Calculated properties

crystal  method  remark  result
C2/m As2Te3(001) on Fm-3m MnSe(100)  r2SCAN+rVV10  -  ideal work of separation 0.44 J/m^2; minimum distance across the interface d_min 2.80 angstrom; dipole-induced potential shift at the interface -0.17 eV
Al₀.₅₆₂₅Ga₀.₄₃₇₅P₀.₆₈₇₅Sb₀.₃₁₂₅/ZnS₀.₂₅Se₀.₆₂₅Te₀.₁₂₅ heterojunction, pseudomorphic on Ge(110)  HSE06 + spin-orbit coupling  -  valence band offset of Al₀.₅₆₂₅Ga₀.₄₃₇₅P₀.₆₈₇₅Sb₀.₃₁₂₅ with respect to ZnS₀.₂₅Se₀.₆₂₅Te₀.₁₂₅ 0.838 eV; calculated band gap E_g of Al₀.₅₆₂₅Ga₀.₄₃₇₅P₀.₆₈₇₅Sb₀.₃₁₂₅ 1.484 eV; calculated band gap E_g of ZnS₀.₂₅Se₀.₆₂₅Te₀.₁₂₅ 2.150 eV
crystalline RuZn deposited on ZrO₂, with 2 interfacial O atoms per nm²  r2SCAN  a learned potential made the glass; this method failed its lab check  effective work function 4.754 eV
Ta₂AlC/diamond(111)  r2SCAN  -  areal energy density of the interface 2.62 J/m^2
crystalline Ni₃Ti deposited on HfSiO₄, with 7 interfacial O atoms per nm²  r2SCAN  a learned potential made the glass  metal work function after separation from the dielectric 4.505 eV; ideal work of separation with unrelaxed surfaces 2.218 J/m^2
F-43m CuBr(110) on Fd-3m Si(110), fit 3  r2SCAN+rVV10 with HSE06 band edges  this method missed its lab check  valence band offset of CuBr with respect to Si -0.69 eV; conduction band offset of CuBr with respect to Si 0.38 eV
Fm-3m CoSi2(110) on Pnma YCrO3(100)  r2SCAN+rVV10  this method failed a lab check: work of separation  ideal work of separation 2.09 J/m^2
MoSe₂(0001)/TiO₂(110) (P4₂/mnm)  r2SCAN+rVV10  -  ideal work of separation 0.31 J/m^2; minimum distance across the interface d_min 3.13 angstrom; dipole-induced potential shift at the interface -0.14 eV